- β-Ga2O3 [C2/m], point defect Rh_Ga, Ga sublattice position coordinated by 6 O atoms, mean separation 2.00 Å, total spin magnetization 2 μB (charge state +2), 1 μB (charge state +1): DD-r2SCAN (remark: the host also self-traps holes; such barriers missed their lab check, and real ones can be far lower) classical hole-capture energy barrier from the crossing of the configuration-coordinate curves, initial charge +1 0.00 eV, Marcus barrier height for hole trapping at the defect with charge +1 0.00 eV
- hexagonal La2O3 [P-3m1], Sn on La's site, net spin 0 μB at charge +1 and 1 μB at charge 0, in a metastable form at charge 0: r2SCAN (remark: one charge is never the lowest (negative U); the carrier changes its orbital on the way; one vibration describes it poorly; from an extrapolated curve; such barriers missed their lab check, and real ones can be far lower) ΔE_b for electron capture, q = +1 (classical, from potential energy curves along the configuration coordinate) 0.04 eV, nonradiative electron capture barrier in the Marcus approximation, charge state +1 before capture 0.02 eV
- Ga1 N1, Be_Ga-Zn_Ga pair, net spin moment: 1 μB for charge +1, 0 μB for charge 0: HSE06 (remark: one charge is never the lowest (negative U); such barriers missed their lab check, and real ones can be far lower) ΔE_b for electron capture, q = +1 (classical, from potential energy curves along the configuration coordinate) 0.65 eV
- h-BN [P6_3/mmc], point defect C_N, net spin moment: 0 μB for charge +1, 1 μB for charge 0: r2SCAN (remark: one charge would lose its carrier to a band; such barriers missed their lab check, and real ones can be far lower) classical hole-capture energy barrier from the crossing of the configuration-coordinate curves, initial charge 0 0.17 eV, Marcus barrier height for hole trapping at the defect with charge 0 0.17 eV
- wurtzite BeO [P6_3mc], point defect V_O, net spin moment: 1 μB for charge -1, 0 μB for charge -2: HISS (remark: one charge is never the lowest (negative U); such barriers missed their lab check, and real ones can be far lower) ΔE_b for electron capture, q = -1 (classical, from potential energy curves along the configuration coordinate) 0.08 eV, nonradiative electron capture barrier in the Marcus approximation, charge state -1 before capture 0.01 eV
- Hf1 O4 Zr1 [Pc], La_Zr-V_O pair, O position, neighbour shell 1 Hf + 2 Zr averaging 2.11 Å, spin moment 1 μB at q = 0, 0 μB at q = -1: r2SCAN (remark: such barriers missed their lab check, and real ones can be far lower) ΔE_b for electron capture, q = 0 (classical, from potential energy curves along the configuration coordinate) 0.00 eV, nonradiative electron capture barrier in the Marcus approximation, charge state 0 before capture 0.00 eV
- diamond cubic Si [Fd-3m], Sn on Si's site next to Zn on Si's site, net spin 1 μB at charge -1 and 0 μB at charge -2: r2SCAN (remark: such barriers missed their lab check, and real ones can be far lower) ΔE_b for electron capture, q = -1 (classical, from potential energy curves along the configuration coordinate) 0.01 eV, nonradiative electron capture barrier in the Marcus approximation, charge state -1 before capture 0.01 eV, Marcus barrier height for hole trapping at the defect with charge -2 0.84 eV
- beta-Si3N4, Si_N-H_i pair, N site with 3 Si ligands, mean bond length 1.74 Å, net spin moment 0 μB when the charge is +2 and 1 μB when it is +1, metastable geometry at charge +2: r2SCAN (remark: one charge is never the lowest (negative U); the pair isn't bound at some charges; from an extrapolated curve; such barriers missed their lab check, and real ones can be far lower) ΔE_b for electron capture, q = +2 (classical, from potential energy curves along the configuration coordinate) 2.18 eV
- O1 Zn1, Cu_Zn-V_O pair, net spin moment: 1 μB for charge 0, 0 μB for charge -1: HISS (remark: one charge is never the lowest (negative U); the carrier changes its orbital on the way; such barriers missed their lab check, and real ones can be far lower) ΔE_b for electron capture, q = 0 (classical, from potential energy curves along the configuration coordinate) 0.00 eV, nonradiative electron capture barrier in the Marcus approximation, charge state 0 before capture 0.00 eV, Marcus barrier height for hole trapping at the defect with charge -1 0.35 eV
- cubic Y2O3 [Ia-3], point defect Ge_Y, Y sublattice position coordinated by 6 O atoms, mean separation 2.28 Å, total spin magnetization 1 μB (charge state -2), 0 μB (charge state -3): r2SCAN (remark: such barriers missed their lab check, and real ones can be far lower) ΔE_b for electron capture, q = -2 (classical, from potential energy curves along the configuration coordinate) 0.15 eV, nonradiative electron capture barrier in the Marcus approximation, charge state -2 before capture 0.15 eV
- α-quartz SiO2, point defect K_i, total magnetic moment 1 μB for q = 0 and 0 μB for q = -1, metastable configuration at q = 0: r2SCAN (remark: one charge is never the lowest (negative U); the carrier moves to other atoms on the way, and a lower barrier may exist; such barriers missed their lab check, and real ones can be far lower) classical hole-capture energy barrier from the crossing of the configuration-coordinate curves, initial charge -1 1.68 eV, Marcus barrier height for hole trapping at the defect with charge -1 0.75 eV
- monoclinic ZrO2 [P2_1/c], point defect Be_Zr, net spin moment: 1 μB for charge -1, 0 μB for charge -2: HISS (remark: it has rearranged away from the named sites; one charge is never the lowest (negative U); such barriers missed their lab check, and real ones can be far lower) ΔE_b for electron capture, q = -1 (classical, from potential energy curves along the configuration coordinate) 1.53 eV, nonradiative electron capture barrier in the Marcus approximation, charge state -1 before capture 1.74 eV
- zircon (ZrSiO4), point defect F_O, net spin moment: 0 μB for charge +1, 1 μB for charge 0: HISS (remark: one charge is never the lowest (negative U); such barriers missed their lab check, and real ones can be far lower) ΔE_b for electron capture, q = +1 (classical, from potential energy curves along the configuration coordinate) 0.00 eV, nonradiative electron capture barrier in the Marcus approximation, charge state +1 before capture 0.00 eV
- 4H-SiC [P63mc], Ge on Si's site next to a vacancy of Si, on the quasi-cubic site of Si and the quasi-cubic site of Si, net spin 2 μB at charge -2 and 1 μB at charge -3: DD-r2SCAN (remark: the spin is unsure; the pair isn't bound at some charges; the carrier changes its orbital on the way; from an extrapolated curve; such barriers missed their lab check, and real ones can be far lower) ΔE_b for electron capture, q = -2 (classical, from potential energy curves along the configuration coordinate) 0.05 eV
- alpha-Al2O3 [R-3c], As on Al's site, net spin 0 μB at charge -2 and 1 μB at charge -3: r2SCAN (remark: one charge is never the lowest (negative U); such barriers missed their lab check, and real ones can be far lower) ΔE_b for electron capture, q = -2 (classical, from potential energy curves along the configuration coordinate) 0.41 eV
- As1 Ga1, V_Ga-H_i pair, net spin moment: 2 μB for charge 0, 1 μB for charge -1: DD-r2SCAN (remark: the spin is unsure; from an extrapolated curve; such barriers missed their lab check, and real ones can be far lower) ΔE_b for electron capture, q = 0 (classical, from potential energy curves along the configuration coordinate) 2.48 eV, nonradiative electron capture barrier in the Marcus approximation, charge state 0 before capture 1.93 eV, classical hole-capture energy barrier from the crossing of the configuration-coordinate curves, initial charge -1 0.01 eV, Marcus barrier height for hole trapping at the defect with charge -1 0.00 eV
- wurtzite AlN [P63mc], O on N's site next to interstitial H, net spin 0 μB at charge +2 and 1 μB at charge +1, in a metastable form at charge +2: HSE06 (remark: one charge is never the lowest (negative U); the pair isn't bound at some charges; the carrier changes its orbital on the way; one vibration describes it poorly; such barriers missed their lab check, and real ones can be far lower) classical hole-capture energy barrier from the crossing of the configuration-coordinate curves, initial charge +1 0.02 eV
- m-HfO2, point defect Ni_i, net spin moment: 0 μB for charge 0, 1 μB for charge -1: HISS (remark: a lower electronic state was found; one charge is never the lowest (negative U); such barriers missed their lab check, and real ones can be far lower) ΔE_b for electron capture, q = 0 (classical, from potential energy curves along the configuration coordinate) 0.10 eV
- quartz-type GeO2, point defect H_i, net spin moment: 0 μB for charge +1, 1 μB for charge 0: r2SCAN (remark: one charge is never the lowest (negative U); such barriers missed their lab check, and real ones can be far lower) classical hole-capture energy barrier from the crossing of the configuration-coordinate curves, initial charge 0 0.77 eV
- bixbyite In2O3 [Ia-3], Ga_In-V_In pair, first In site 6-coordinate by O, mean 2.19 Å, second In site 6-coordinate by O, mean 2.19 Å, spin-only moments 1 μB (charge 0) and 0 μB (charge -1): HSE06 (remark: a lower electronic state was found; such barriers missed their lab check, and real ones can be far lower) ΔE_b for electron capture, q = 0 (classical, from potential energy curves along the configuration coordinate) 0.20 eV, nonradiative electron capture barrier in the Marcus approximation, charge state 0 before capture 0.19 eV
- rutile (TiO2), point defect Ir_Ti, net spin moment: 1 μB for charge 0, 0 μB for charge -1: HISS (remark: depends on the cell's size; the host also self-traps holes; such barriers missed their lab check, and real ones can be far lower) classical hole-capture energy barrier from the crossing of the configuration-coordinate curves, initial charge -1 0.96 eV, Marcus barrier height for hole trapping at the defect with charge -1 0.89 eV
- ceria (CeO2) [Fm-3m], Sc on Ce's site, net spin 1 μB at charge 0 and 0 μB at charge -1: HISS (remark: the carrier changes its orbital on the way; such barriers missed their lab check, and real ones can be far lower) ΔE_b for electron capture, q = 0 (classical, from potential energy curves along the configuration coordinate) 0.33 eV, nonradiative electron capture barrier in the Marcus approximation, charge state 0 before capture 0.45 eV, Marcus barrier height for hole trapping at the defect with charge -1 0.01 eV
- monoclinic Ga1 In1 O4 Zn1 [P2/m], Sn_Ga-V_Ga pair, ordered cation arrangement, net magnetization 1 μB (q = +1), 2 μB (q = 0), local-minimum rather than ground-state structure for q = +1: HISS (remark: may be a broken-symmetry spin state; one charge is never the lowest (negative U); the spin is unsure; such barriers missed their lab check, and real ones can be far lower) classical hole-capture energy barrier from the crossing of the configuration-coordinate curves, initial charge 0 0.00 eV, Marcus barrier height for hole trapping at the defect with charge 0 0.00 eV
- tungstenite (WS2) [P6_3/mmc], point defect H_i, total magnetic moment 0 μB for q = +1 and 1 μB for q = 0, metastable configuration at q = +1: HSE06 (remark: one vibration describes it poorly; from an extrapolated curve; such barriers missed their lab check, and real ones can be far lower) ΔE_b for electron capture, q = +1 (classical, from potential energy curves along the configuration coordinate) 0.04 eV, nonradiative electron capture barrier in the Marcus approximation, charge state +1 before capture 0.01 eV, Marcus barrier height for hole trapping at the defect with charge 0 0.02 eV